Simulation summary

compound, symmetry, functional, enthalpy of formation [eV atom⁻¹]
Ga4Bi3As, P-43m, r2SCAN+rVV10, -0.06